DFT results

crystal	space group	theory	modulus of rigidity [GPa]	E [GPa]
Ni1 O2 Rb2	I4/mmm	r2SCAN+rVV10	13	35
Cu1 Lu1 S3 Sr1	Cmcm	DFT-r2SCAN	24	63
Al1 Hf3 N2	P6₃/mmc	DFT-PBEsol	135	327
Al1 Cu1 Mg2 Se4	I4̄	r2SCAN+rVV10	22	59
Ba1 Sb2	P2₁/m	r2SCAN+rVV10	18	45
Mo1 Se1 Te1	P3̄m1	r2SCAN+D4	30	72
Rh2 Ru1	I4/mmm	DFT-r2SCAN	184	457
D024 HfPd₃	P6₃/mmc	r2SCAN+rVV10	95	247
wolframite-type MgWO₄	P2/c	r2SCAN+rVV10	71	184
Pb15TiO17	Pmm2	r2SCAN+rVV10	22	55
C1 Te1 Zr2	R3m	DFT-r2SCAN	100	243
Fe2 N1 Nb4	Fd3̄m	DFT-r2SCAN	110	280